Simulation summary

Q: What does PBEsol on rescaled r²SCAN geometries give for a freestanding 2.2 nm (0001) film of hexagonal NbSi2 (No. 180) (10 atomic layers, 300 K, current along [10-10]) (remark: not checked against measurements)?
A: The ballistic conductance per width is 9.64 G₀/nm, the ballistic conductance per cross-sectional area is 0.341 ×10¹⁵ S/m², the ratio to the bulk's ballistic conductance per area is 0.979 and the ratio to the bulk's conductivity (at the same constant relaxation time) is 0.681.

Task: estimate the DFT (r2SCAN) result for a freestanding 4.03 nm (110) film of cubic AlOs (No. 221) (19 atomic layers, 300 K, current along [1-10]) (remark: not checked against measurements).
Answer: ballistic conductance per width 48.0 G₀/nm, ballistic conductance per cross-sectional area 0.923 ×10¹⁵ S/m², ratio to the bulk's ballistic conductance per area 0.680 and ratio to the bulk's conductivity (at the same constant relaxation time) 0.549

Task: estimate the PBEsol on rescaled r²SCAN geometries result for a free-standing 0.71 nm thick (111) film of Au (Fm-3m) (3 atomic layers, with 6.8 Cl atoms/nm² adsorbed in an ordered layer on the top face, 300 K, current along [10-1]) (remark: not checked against measurements; the adsorbed atoms are so close that they probably repel and overlap).
Answer: ballistic conductance per width (Fermi level shifted by -0.2 eV) 5.99 G₀/nm, ballistic conductance per width (Fermi level shifted by -0.1 eV) 6.34 G₀/nm, ballistic conductance per width (Fermi level shifted by +0.1 eV) 5.76 G₀/nm and ballistic conductance per width (Fermi level shifted by +0.2 eV) 5.67 G₀/nm

Q: What does PBEsol on rescaled r²SCAN geometries give for a freestanding 1.78 nm (10-10) film of trigonal Ta2N (No. 164) (20 atomic layers, both faces Ta-terminated and cut 0.89 Å above the next Ta layer, 300 K, current along [0001]) (remark: not checked against measurements; functionals differ widely on its moments)?
A: The ballistic conductance per width is 15.6 G₀/nm, the ballistic conductance per cross-sectional area is 0.683 ×10¹⁵ S/m², the ratio to the bulk's ballistic conductance per area is 0.750 and the ratio to the bulk's conductivity (at the same constant relaxation time) is 0.417.

Q: What does RPBE on rescaled r²SCAN geometries give for a free-standing 1.34 nm thick (0001) film of Re (P63/mmc) (6 atomic layers, 300 K, current along [11-20]) (remark: not checked against measurements)?
A: The ballistic conductance per width is 20.1 G₀/nm, the ballistic conductance per cross-sectional area is 1.15 ×10¹⁵ S/m², the ratio to the bulk's ballistic conductance per area is 1.05 and the ratio to the bulk's conductivity (at the same constant relaxation time) is 1.13.

Task: estimate the DFT (r2SCAN) result for a free-standing 3.66 nm thick (001) film of Al3Zr (I4/mmm) (D023 structure, 25 atomic layers, both faces Al-terminated and cut 2.14 Å above the next Al/Zr layer, 300 K, current along [110]) (remark: not checked against measurements).
Answer: ballistic conductance per width (Fermi level shifted by -0.2 eV) 19.0 G₀/nm, ballistic conductance per width (Fermi level shifted by -0.1 eV) 19.6 G₀/nm, ballistic conductance per width (Fermi level shifted by +0.1 eV) 21.1 G₀/nm and ballistic conductance per width (Fermi level shifted by +0.2 eV) 22.3 G₀/nm

Q: What does DFT (r2SCAN) give for a free-standing 3 nm thick (10-10) film of Pd2Al3 (P-3m1) (25 atomic layers, both faces Al-terminated, 300 K, current along [1-210]) (remark: not checked against measurements)?
A: The ballistic conductance per width is 18.2 G₀/nm, the ballistic conductance per cross-sectional area is 0.471 ×10¹⁵ S/m², the ratio to the bulk's ballistic conductance per area is 0.875 and the ratio to the bulk's conductivity (at the same constant relaxation time) is 0.747.

Q: What does RPBE on rescaled r²SCAN geometries give for a freestanding 0.5 nm (100) film of cubic ScAl2 (No. 227) (5 atomic layers, both faces Al-terminated, 300 K, current along the more conductive in-plane <110> axis) (remark: not checked against measurements)?
A: The ballistic conductance per width is 3.50 G₀/nm, the ballistic conductance per cross-sectional area is 0.532 ×10¹⁵ S/m², the ratio to the bulk's ballistic conductance per area is 0.998 and the ratio to the bulk's conductivity (at the same constant relaxation time) is 1.61.

Q: What does PBEsol + non-self-consistent spin-orbit coupling on rescaled r²SCAN geometries give for a freestanding 1.73 nm (010) film of orthorhombic ZrSi2 (No. 63) (11 atomic layers, both faces Si-terminated and cut 2.14 Å above the next Zr layer, 300 K, current along [001]) (remark: not checked against measurements)?
A: The ballistic conductance per width is 11.7 G₀/nm, the ballistic conductance per cross-sectional area is 0.529 ×10¹⁵ S/m², the ratio to the bulk's ballistic conductance per area is 1.40 and the ratio to the bulk's conductivity (at the same constant relaxation time) is 1.13.

Q: What does RPBE on rescaled r²SCAN geometries give for a freestanding 2.25 nm (100) film of cubic HfN (No. 225) (10 atomic layers, 300 K, current along [011]) (remark: not checked against measurements)?
A: The ballistic conductance per width is 29.8 G₀/nm, the ballistic conductance per cross-sectional area is 1.01 ×10¹⁵ S/m², the ratio to the bulk's ballistic conductance per area is 0.895 and the ratio to the bulk's conductivity (at the same constant relaxation time) is 0.789.

Task: estimate the DFT (r2SCAN) result for a free-standing 1.3 nm thick (0001) film of TaN (P-6m2) (9 atomic layers, both faces Ta-terminated, with 6.7 N atoms/nm² adsorbed in an ordered layer on the top face, 300 K, current along [1-100]) (remark: not checked against measurements; a slightly lower magnetic state may exist).
Answer: ballistic conductance per width (Fermi level shifted by -0.2 eV) 8.08 G₀/nm, ballistic conductance per width (Fermi level shifted by -0.1 eV) 7.69 G₀/nm, ballistic conductance per width (Fermi level shifted by +0.1 eV) 6.31 G₀/nm and ballistic conductance per width (Fermi level shifted by +0.2 eV) 5.76 G₀/nm

Q: What does RPBE on rescaled r²SCAN geometries give for a freestanding 3.06 nm (11-20) film of hexagonal WC (No. 187) (21 atomic layers, 300 K, current along [0001]) (remark: not checked against measurements; functionals differ widely on its moments)?
A: The ballistic conductance per width (Fermi level shifted by -0.2 eV) is 12.2 G₀/nm, the ballistic conductance per width (Fermi level shifted by -0.1 eV) is 11.4 G₀/nm, the ballistic conductance per width (Fermi level shifted by +0.1 eV) is 12.8 G₀/nm and the ballistic conductance per width (Fermi level shifted by +0.2 eV) is 13.3 G₀/nm.